* monoclinic sodium trithiocarbonate (Na2CS3) (C2/c): r2SCAN+rVV10 calculated density 2.06 g/cc, formation energy ΔE_cp relative to the most competing phases 103 meV/atom, atomisation energy per atom 3.79 eV/atom
* Sr16YHf7O32 (Pm): PBE0 calculated density 6.26 g/cc, formation energy ΔE_cp relative to the most competing phases 36 meV/atom
* beta′-TiCu4: r²SCAN calculated density 8.12 g/cc, formation energy ΔE_cp relative to the most competing phases 7 meV/atom, density of states at the Fermi level 0.42 per eV per atom
* tetragonal Ba2SrTi2O7 (I4mm): r²SCAN calculated density 5.71 g/cc, atomisation energy per atom 6.27 eV/atom
* tetragonal CuZn2AlTe4 (I-42m): r2SCAN+rVV10 calculated density 5.51 g/cc, formation energy ΔE_cp relative to the most competing phases 0 meV/atom, atomisation energy per atom 3.12 eV/atom
* Na2Sr7O8 (P-3m1): r2SCAN+rVV10 calculated density 4.70 g/cc, formation energy ΔE_cp relative to the most competing phases 7 meV/atom, atomisation energy per atom 5.02 eV/atom
* tetragonal Y8ZrN11 (P4mm): r²SCAN calculated density 5.33 g/cc, formation energy ΔE_cp relative to the most competing phases 95 meV/atom, atomisation energy per atom 6.26 eV/atom, density of states at the Fermi level 0.10 per eV per atom
* monoclinic Ge7As6 (C2/m): r²SCAN calculated density 3.80 g/cc, formation energy ΔE_cp relative to the most competing phases 27 meV/atom, atomisation energy per atom 3.44 eV/atom
* triclinic Tl2SiSe3 (P-1): r2SCAN+rVV10 calculated density 6.53 g/cc, formation energy ΔE_cp relative to the most competing phases -7 meV/atom, atomisation energy per atom 3.49 eV/atom; vs lab value: density 6.49 g/cm³ (triclinic, X-ray density)
* orthorhombic cadmium thioaluminate (CdAl2S4) (Pnma): r²SCAN calculated density 3.07 g/cc, formation energy ΔE_cp relative to the most competing phases 29 meV/atom, atomisation energy per atom 4.00 eV/atom; vs lab value: CdAl2S4 (thiogallate, I-4): density 3.06 g/cm³
* AlBO3 (C2/c): r²SCAN calculated density 3.81 g/cc, formation energy ΔE_cp relative to the most competing phases 51 meV/atom, atomisation energy per atom 6.57 eV/atom
* triclinic Ca11Pb2Ge17O48 (P1): HSE calculated density 5.09 g/cc